Computed values

When Zr2NS (P6_3/mmc, hexagonal) is calculated with r2SCAN, the E_form is -1.82 eV/atom.

We ran r²SCAN+rVV10 on In2SeS (C2/c, monoclinic) and found that its E_form is -0.65 eV/atom.

We ran r2SCAN on CaIrO3 (Cmcm) and found that its E_form is -1.90 eV/atom.

We ran r2SCAN on Li8ThO6 (R-3) and found that its E_form is -2.37 eV/atom.